{"compound": "LiCl", "space_group": "Immm", "system": "under -2% of biaxial strain in the (110) plane", "method": "DFT (PBEsol)", "calculated widest gap near the Fermi level [eV]": 6.409, "calculated gap between filled and empty levels [eV]": 6.409, "measured": "unstrained LiCl (Fm-3m): band gap = 9.5 eV (approximate, exciton absorption not clearly separated, optical absorption)"}
{"compound": "spinel CdIn2O4", "space_group": "Fd-3m", "method": "DFT (PBEsol)", "remark": "doubtful", "mean electronic relative permittivity": 5.074, "long-wavelength refractive index (mean over directions)": 2.252}
{"compound": "rhombohedral Bi2GeS2Te2", "space_group": "R3m", "method": "rVV10", "elastic constant C13 [GPa]": 21.15, "elastic constant C33 [GPa]": 39.44, "elastic constant C44 [GPa]": 22.71, "Poisson's ratio (Hill average)": 0.275}
{"compound": "hexagonal N2NbZr", "space_group": "P-6m2", "system": "(11-20)-oriented surface, 7.6 Å film", "method": "DFT (PBEsol)", "work function [eV]": 3.86}
{"compound": "C15 Cr2Nb", "system": "neutral chromium antisite on the niobium site, 24-atom cell", "method": "DFT (PBE)", "mean outward shift of the defect site's first shell of neighbours [Å]": -0.026, "largest shift of a host atom [Å]": 0.049}
{"compound": "trigonal CoNiRu", "space_group": "P3m1", "system": "gold at the ruthenium position, 25% Au", "method": "DFT (PBEsol)", "density of states within about 0.4 eV of the Fermi level [states/eV per atom]": 1.404, "spin polarisation near the Fermi level [%]": -34.12, "net spin moment of the cell [μB]": 9.886, "largest spin moment on one atom [μB]": 1.751}
{"compound": "monoclinic ordered WS1.75Se0.25", "space_group": "Pm", "system": "neutral vacancy on the sulfur sublattice (site 1 of 7), 24-atom cell, from the pure elements", "method": "DFT (LDA)", "remark": "doubtful: it includes the strain energy of another functional's geometry", "formation energy [eV]": 3.68}
{"compound": "MgSnN2", "space_group": "P-6m2", "system": "(11-20) surface, 7.5 Å film", "method": "DFT (PBE)", "mean distance to the nearest neighbour [Å]": 2.117, "distance between the film's outermost nuclei [Å]": 5.616, "shortest distance between two atoms [Å]": 2.103}
{"compound": "tetragonal AlIn2Sb3", "space_group": "I-4m2", "system": "(1 0 0)-oriented surface, 9.1 Å film", "method": "PBEsol+D3(BJ)", "calculated smallest direct gap [eV]": 0.877}
{"compound": "trigonal Ag2Li", "space_group": "P-3m1", "system": "gallium at the lithium position, 1 in 9", "method": "DFT (PBE)", "density of states within about 0.4 eV of the Fermi level [states/eV per atom]": 0.274}
{"compound": "filled skutterudite EuOs4Sb12", "system": "neutral vacancy on the antimony sublattice, 34-atom cell, from the pure elements", "method": "DFT (PBE)", "formation energy [eV]": 2.55}
{"compound": "Pd", "system": "(1 1 1)-oriented surface, 4.5 Å film", "method": "PW91", "remark": "doubtful", "density of states within about 0.2 eV of the Fermi level [states/eV per atom]": 2.252}